the aqueous cleavage of the Si-O bond of Si(OSiH3)F2-OSiH3 (a cluster model of SiO2) by water (helped by NH4⁺), 3 further explicit waters, etchant at 1 mol/L, associative path | ωB97M-V/SMD//B3LYP-D4 (remark: this method missed its lab check) | Gibbs free energy of the fourth intermediate (adduct) relative to the separated reactants at 25 °C 52.6 kJ mol⁻¹ | Gibbs free energy change at 25 °C on going from the separated reactants to transition state 4 (breaking of the Si-O bond) 55.0 kJ mol⁻¹ | Gibbs free energy change from the separated reactants to the product complex at 25 °C 37.8 kJ mol⁻¹
aqueous-phase silicon–nitrogen bond hydrolysis assisted by HF in silicon nitride modeled as the Si(NH2)3-NH2 cluster, associative pathway, 3 additional explicit waters, etchant concentration 1 mol/L | ωB97M-V/SMD//B3LYP-D4 (remark: this method missed its lab check) | Gibbs free energy of the fourth intermediate (adduct) relative to the separated reactants at 25 °C -7.0 kJ mol⁻¹ | G(TS3, 2 H transfers) − ΣG(isolated reactants) at 25 °C -0.2 kJ mol⁻¹ | ΔG of the fifth intermediate (adduct) vs. separated reactants at 25 °C -70.1 kJ mol⁻¹ | Gibbs free energy change at 25 °C on going from the separated reactants to transition state 4 (breaking of the Si-N bond) -30.5 kJ mol⁻¹ | Gibbs free energy change from the separated reactants to the product complex at 25 °C -109.4 kJ mol⁻¹
the aqueous cleavage of the Si-N bond of SiH2(NH2)-NHSiH3 (a cluster model of hydrogen-rich nitride or polysilazane) by HF with H3O⁺, 3 further explicit waters, etchant at 1 mol/L, its parts already together, associative path | DLPNO-CCSD(T)/CBS//B3LYP-D4 plus ωB97M-V/SMD solvation (remark: this method missed its lab check) | Gibbs free energy of the fourth intermediate (adduct) relative to the separated reactants at 25 °C -85.2 kJ mol⁻¹ | Gibbs free energy change from the separated reactants to the product complex at 25 °C -117.9 kJ mol⁻¹
the aqueous oxidation of the Ge-Si bond of GeH(OH)2-SiH3 (a cluster model of SiGe) by H2O2, 3 further explicit waters, etchant at 1 mol/L, multistep oxidation | PBE0-D3(BJ)/SMD//B3LYP-D4 (remark: this method missed its lab check) | Gibbs energy of the fourth intermediate relative to the separated reactants (with the bond broken and nothing in its place, 25 °C) 26.7 kJ/mol | Gibbs energy of the fifth transition state relative to the separated reactants (Ge-O forms, O-O breaks and 3 H transfers, 25 °C) 75.9 kJ/mol | Gibbs free energy change from the separated reactants to the product complex at 25 °C -423.7 kJ mol⁻¹
scission of the germanium–oxygen bond in Ge(OH)2F-OSiH3 (a molecular model for the oxide of SiGe) by HF in water, associative pathway, 3 additional explicit waters, etchant concentration 1 mol/L | ωB97M-V/SMD//B3LYP-D4 (remark: this method missed its lab check) | Gibbs free energy of the fourth intermediate (adduct) relative to the separated reactants at 25 °C 22.0 kJ mol⁻¹ | free energy of TS5 (Ge-O bond breaking) at 25 °C with respect to the separated reactants 25.1 kJ mol⁻¹ | Gibbs free energy change from the separated reactants to the product complex at 25 °C 11.4 kJ mol⁻¹
neutral Si–N hydrolysis of Si(NH2)2(OH)-NHSiH3 (Si3N4 cluster model) in water, 3 additional explicit water molecules, pure water, associative mechanism | ωB97M-V/C-PCM//B3LYP-D4 (remark: this method missed its lab check) | Gibbs free energy of the fourth intermediate (adduct) relative to the separated reactants at 25 °C 25.2 kJ mol⁻¹ | free energy of TS5 (Si-N bond breaking) at 25 °C with respect to the separated reactants 33.2 kJ mol⁻¹ | Gibbs free energy change from the separated reactants to the product complex at 25 °C -23.7 kJ mol⁻¹
aqueous reaction Si(NH2)3-NHSi(OH)3 + HF + H3O⁺ (Si–N cleavage, silicon nitride cluster model), 3 more waters included explicitly, 1 mol dm⁻³ etchant with its components already associated, proceeds associatively | ωB97M-V/SMD//B3LYP-D4 (remark: this method missed its lab check) | Gibbs free energy of the fourth intermediate (adduct) relative to the separated reactants at 25 °C -162.5 kJ mol⁻¹ | Gibbs free energy of the fifth transition state (2 H transfers) relative to the separated reactants at 25 °C -89.0 kJ mol⁻¹ | ΔG of the fifth intermediate (adduct) vs. separated reactants at 25 °C -126.2 kJ mol⁻¹ | Gibbs energy of the sixth transition state relative to the separated reactants (2 H transfers, 25 °C) -113.8 kJ/mol | ΔG(INT6) vs. separated reactants (adduct, 25 °C) -149.3 kJ mol⁻¹ | ΔG(INT7) vs. separated reactants (adduct, 25 °C) -132.2 kJ mol⁻¹
Si–N bond-breaking reaction of SiF3-NHSiH3 (a cluster representing silicon nitride) with F⁻ and NH4⁺ in water, 3 more waters included explicitly, 1 mol dm⁻³ etchant with its components already associated, proceeds associatively | PBE0-D3(BJ)/SMD//B3LYP-D4 (remark: this method missed its lab check) | Gibbs free energy of the fourth intermediate (adduct) relative to the separated reactants at 25 °C -46.0 kJ mol⁻¹ | free energy of TS5 (Si-N bond breaking) at 25 °C with respect to the separated reactants -26.4 kJ mol⁻¹ | Gibbs free energy change from the separated reactants to the product complex at 25 °C -49.0 kJ mol⁻¹
aqueous-phase silicon–nitrogen bond hydrolysis assisted by NH3 in silicon nitride modeled as the Si(NH2)2F-NHSiH3 cluster, associative pathway, 3 additional explicit waters, etchant concentration 1 mol/L | r2SCAN-D4/SMD//B3LYP-D4 (remark: this method missed its lab check) | Gibbs free energy of the fourth intermediate (adduct) relative to the separated reactants at 25 °C 4.0 kJ mol⁻¹ | free energy of TS5 (Si-N bond breaking) at 25 °C with respect to the separated reactants 17.9 kJ mol⁻¹ | Gibbs free energy change from the separated reactants to the product complex at 25 °C -49.1 kJ mol⁻¹
neutral Si–N hydrolysis of Si(NH2)2F-NHSiH3 (Si3N4 cluster model) in water, 6 additional explicit water molecules, pure water, associative mechanism | ωB97M-V/SMD//B3LYP-D4 (remark: this method missed its lab check) | Gibbs free energy of the fourth intermediate (adduct) relative to the separated reactants at 25 °C 21.0 kJ mol⁻¹ | ΔG of the fifth intermediate (adduct) vs. separated reactants at 25 °C 5.7 kJ mol⁻¹ | Gibbs free energy of TS6 (Si-N bond cleavage) relative to the separated reactants at 25 °C 13.0 kJ mol⁻¹ | Gibbs free energy change from the separated reactants to the product complex at 25 °C -48.2 kJ mol⁻¹
the aqueous cleavage of the Si-N bond of Si(NH2)3-NHSiH3 (a cluster model of silicon nitride) by OH⁻ with N(CH3)4⁺, 3 further explicit waters, etchant at 1 mol/L, its parts already together, associative path | r2SCAN-D4/SMD//B3LYP-D4 (remark: this method missed its lab check) | Gibbs free energy of the fourth intermediate (adduct) relative to the separated reactants at 25 °C 45.7 kJ mol⁻¹ | free energy of TS5 (Si-N bond breaking) at 25 °C with respect to the separated reactants 54.8 kJ mol⁻¹ | Gibbs free energy change from the separated reactants to the product complex at 25 °C -29.4 kJ mol⁻¹
the aqueous oxidation of the In-P bond of In(OH)2(H2O)-PH2 (a cluster model of InP) by H2O2, 3 further explicit waters, etchant at 1 mol/L, multistep oxidation | ωB97M-V/C-PCM//B3LYP-D4 (remark: this method missed its lab check; includes the metal's uptake of water; the metal may hold too few waters) | Gibbs energy of the fourth intermediate relative to the separated reactants (with the bond whole and a new group other than water on the metal after the oxidant has split, 25 °C) -338.8 kJ/mol | Gibbs free energy of the fifth transition state (2 H transfers) relative to the separated reactants at 25 °C -302.2 kJ mol⁻¹ | Gibbs energy of the fifth intermediate relative to the separated reactants (with the bond whole and a new group other than water on the metal after the oxidant has split, 25 °C) -317.8 kJ/mol | Gibbs free energy of TS6 (In-P bond cleavage) relative to the separated reactants at 25 °C -284.2 kJ mol⁻¹ | Gibbs free energy change from the separated reactants to the product complex at 25 °C -354.2 kJ mol⁻¹
aqueous cleavage of the Si-O bond of SiF2-O in the ring SiF2O(SiH2O)3 (a cluster model of SiO2) by HF, associative pathway, 3 additional explicit waters, etchant concentration 1 mol/L | r2SCAN-D4/SMD//B3LYP-D4 (remark: this method missed its lab check) | Gibbs free energy of the fourth intermediate (adduct) relative to the separated reactants at 25 °C 26.8 kJ mol⁻¹ | Gibbs free energy change at 25 °C on going from the separated reactants to transition state 4 (breaking of the Si-O bond) 36.6 kJ mol⁻¹ | Gibbs free energy change from the separated reactants to the product complex at 25 °C 22.7 kJ mol⁻¹
bond-cleaving attack of water, assisted by H3PO4, on the Si–O bond of the SiON cluster model Si(NH2)2(OH)-OSiH3 in the aqueous phase, associative pathway, 3 additional explicit waters, etchant concentration 1 mol/L | LC-ωPBE-D3(BJ)/SMD//B3LYP-D4 (remark: this method missed its lab check) | Gibbs free energy of the fourth intermediate (adduct) relative to the separated reactants at 25 °C -57.0 kJ mol⁻¹ | free energy of TS5 (Si-O bond breaking) at 25 °C with respect to the separated reactants -25.7 kJ mol⁻¹ | ΔG of the fifth intermediate (adduct) vs. separated reactants at 25 °C -57.5 kJ mol⁻¹ | Gibbs energy of the sixth transition state relative to the separated reactants (Si-O forms, 25 °C) -9.3 kJ/mol | ΔG(INT6) vs. separated reactants (adduct, 25 °C) -44.9 kJ mol⁻¹ | ΔG(INT7) vs. separated reactants (adduct, 25 °C) -34.5 kJ mol⁻¹
Si–N bond rupture upon H2SO4 attack on the silicon nitride model compound SiF3-N(SiH3)2 in aqueous media, 3 more waters included explicitly, 1 mol dm⁻³ etchant with its components already associated, proceeds associatively | LC-ωPBE-D3(BJ)/SMD//B3LYP-D4 (remark: this method missed its lab check) | Gibbs free energy of the fourth intermediate (adduct) relative to the separated reactants at 25 °C 17.0 kJ mol⁻¹ | free energy of TS5 (Si-N bond breaking) at 25 °C with respect to the separated reactants 35.2 kJ mol⁻¹ | Gibbs free energy change from the separated reactants to the product complex at 25 °C -7.4 kJ mol⁻¹
aqueous reaction Si(NH2)3-N(SiH3)2 + HF + H3O⁺ (Si–N cleavage, silicon nitride cluster model), 3 more waters included explicitly, 1 mol dm⁻³ etchant with its components already associated, proceeds associatively | DLPNO-CCSD(T)/CBS//B3LYP-D4 plus ωB97M-V/SMD solvation (remark: this method missed its lab check) | Gibbs free energy of the fourth intermediate (adduct) relative to the separated reactants at 25 °C -164.9 kJ mol⁻¹ | Gibbs free energy of the fifth transition state (2 H transfers) relative to the separated reactants at 25 °C -75.5 kJ mol⁻¹ | ΔG of the fifth intermediate (adduct) vs. separated reactants at 25 °C -98.0 kJ mol⁻¹ | Gibbs free energy of TS6 (Si-N bond cleavage) relative to the separated reactants at 25 °C -90.3 kJ mol⁻¹ | Gibbs free energy change from the separated reactants to the product complex at 25 °C -195.5 kJ mol⁻¹
aqueous-phase attack of the OH⁻ ion that cleaves the Si–N bond of Si(NH2)2F-NH2 (a cluster representing silicon nitride), associative pathway, 3 additional explicit waters, etchant concentration 1 mol/L | ωB97M-V/SMD//B3LYP-D4 (remark: this method missed its lab check) | Gibbs free energy of the fourth intermediate (adduct) relative to the separated reactants at 25 °C -5.4 kJ mol⁻¹ | Gibbs free energy change from the separated reactants to the product complex at 25 °C -40.5 kJ mol⁻¹
aqueous-phase silicon–nitrogen bond hydrolysis assisted by H3PO4 in silicon nitride modeled as the Si(NH2)F2-N(SiH3)2 cluster, associative pathway, 3 additional explicit waters, etchant concentration 1 mol/L | ωB97M-V/C-PCM//B3LYP-D4 (remark: this method missed its lab check) | Gibbs free energy of the fourth intermediate (adduct) relative to the separated reactants at 25 °C -20.0 kJ mol⁻¹ | relative Gibbs energy of TS5 (H transfer, 25 °C, separated reactants = 0) 34.7 kJ mol⁻¹ | ΔG of the fifth intermediate (adduct) vs. separated reactants at 25 °C 1.7 kJ mol⁻¹ | Gibbs free energy of TS6 (Si-N bond cleavage) relative to the separated reactants at 25 °C 19.3 kJ mol⁻¹ | Gibbs free energy change from the separated reactants to the product complex at 25 °C -39.7 kJ mol⁻¹
the aqueous oxidation of the Si-H bond of SiHF2-H by HO2⁻, 3 further explicit waters, etchant at 1 mol/L, multistep oxidation | PBE0-D3(BJ)/SMD//B3LYP-D4 (remark: this method missed its lab check) | Gibbs free energy of the fourth intermediate (adduct) relative to the separated reactants at 25 °C -47.0 kJ mol⁻¹ | Gibbs energy of the fifth transition state relative to the separated reactants (H-O forms, Si-H breaks, O-O breaks and H transfer, 25 °C) 8.8 kJ/mol | Gibbs free energy change from the separated reactants to the product complex at 25 °C -496.4 kJ mol⁻¹
Si-O bond breaking by H2PO4⁻(aq) in SiO2 modeled as a SiF3-OSi(OH)3 cluster, associative pathway, 3 additional explicit waters, etchant concentration 1 mol/L | ωB97M-V/SMD//B3LYP-D4 (remark: this method missed its lab check) | Gibbs free energy of the fourth intermediate (adduct) relative to the separated reactants at 25 °C -7.9 kJ mol⁻¹ | free energy of TS5 (Si-O bond breaking) at 25 °C with respect to the separated reactants 4.6 kJ mol⁻¹ | Gibbs free energy change from the separated reactants to the product complex at 25 °C -20.2 kJ mol⁻¹
Si–N bond rupture upon H3PO4 attack on the silicon nitride model compound Si(NH2)F2-NH2 in aqueous media, associative pathway, 3 additional explicit waters, etchant concentration 1 mol/L | LC-ωPBE-D3(BJ)/SMD//B3LYP-D4 (remark: this method missed its lab check) | Gibbs free energy of the fourth intermediate (adduct) relative to the separated reactants at 25 °C -57.9 kJ mol⁻¹ | ΔG(TS4) vs. separated reactants (Si-O formation, 25 °C) -38.7 kJ mol⁻¹ | ΔG of the fifth intermediate (adduct) vs. separated reactants at 25 °C -85.0 kJ mol⁻¹ | ΔG(INT6) vs. separated reactants (adduct, 25 °C) -99.2 kJ mol⁻¹ | Gibbs free energy of TS6 (Si-N bond cleavage) relative to the separated reactants at 25 °C -37.9 kJ mol⁻¹ | Gibbs free energy change from the separated reactants to the product complex at 25 °C -104.7 kJ mol⁻¹
Si–N bond rupture upon HF attack on the silicon nitride model compound Si(NH2)2F-NHSiH3 in aqueous media, associative pathway, 2 additional explicit waters, etchant concentration 1 mol/L | DLPNO-CCSD(T)/CBS//B3LYP-D4 plus ωB97M-V/SMD solvation (remark: this method missed its lab check) | Gibbs free energy of the fourth intermediate (adduct) relative to the separated reactants at 25 °C -41.8 kJ mol⁻¹ | Gibbs free energy change from the separated reactants to the product complex at 25 °C -104.4 kJ mol⁻¹
aqueous-phase silicon–nitrogen bond hydrolysis assisted by H2SO4 in silicon nitride modeled as the Si(NH2)2(OH)-NHSiH3 cluster, 3 more waters included explicitly, 1 mol dm⁻³ etchant with its components already associated, proceeds associatively | r2SCAN-D4/SMD//B3LYP-D4 (remark: this method missed its lab check) | Gibbs free energy of the fourth intermediate (adduct) relative to the separated reactants at 25 °C -65.5 kJ mol⁻¹ | free energy of TS5 (Si-N bond breaking) at 25 °C with respect to the separated reactants -43.7 kJ mol⁻¹ | Gibbs free energy change from the separated reactants to the product complex at 25 °C -140.3 kJ mol⁻¹